Calculated properties

tetragonal Mn4Cu in I4/mmm, (103)-oriented surface
functional: r²SCAN
E_vac − EF: 4.0 eV

ε-Fe2N in P-31m, (0001)-oriented surface
functional: r²SCAN
E_vac − EF: 5.2 eV